DFT results

| formula | case | method | remark | result |
|---|---|---|---|---|
| CNH adsorbed on Si/Ti-terminated Ti5Si3(0001) | - | RPBE//rev-vdW-DF2 | the same calculation in rev-vdW-DF2 missed its lab check; the program warned about an electronic state; an adsorbed atom has sunk below the surface | ΔE_form with CH₄, NH₃ and H₂ gases as the energy reference 1.19 eV |
| CCCHC(CF₂)O adsorbate on Al/Cu-terminated θ-phase CuAl₂(101) | - | RPBE//rev-vdW-DF2 | the same calculation in rev-vdW-DF2 missed its lab check | formation energy ΔEf with respect to gaseous CH₄, H₂O, HF and H₂ 10.07 eV |
| Zr(CH3O)(MeCp)2(CH2) adsorbed on Si-terminated ZrSi2(021) (axes c < a < b) | - | rev-vdW-DF2 | this method missed its lab check | formation energy relative to Zr(s), CH₄(g), H₂O(g) and H₂(g) 9.49 eV |
| oxygen vacancy near the a-SiO₂/β-Ga₂O₃(2̄01) interface | 6.1 Å into the β-Ga2O3 from interface 2, at a site bonded to 4 Ga, Fermi level at the VBM of β-Ga2O3, against O2 molecules | HSE | one site in one model; not checked against measurements | E^f (q = +1) 1.79 eV; E^f (q = 0) 4.38 eV |